DFT results

clean InP(001) with the (2×4) mixed-dimer reconstruction, neutral O atom on P's site, lateral cell area of 2.77 nm² / r²SCAN+rVV10 (remark: this method missed its lab check) / segregation energy from the seventh atomic layer to the third atomic layer (negative if favourable) -0.72 eV / layer-7-to-layer-5 segregation energy, negative if favourable -0.24 eV